Computed values

We ran r2SCAN+D3(BJ) on monoclinic Al2Ga5In3P6As4 (space group No. 5) (remark: doubtful: it includes the strain energy of another functional's geometry) and found that its ΔH_mix relative to In4AlP3As2 (I-4m2) and Ga4AlP3As2 (I-4m2) is 16.11 meV per atom.

When In7GaAl2P6As4 (space group C2) is calculated with HSE, the ΔH_mix relative to In4AlP3As2 (I-4m2) and Ga4AlP3As2 (I-4m2) is 5.207 meV per atom.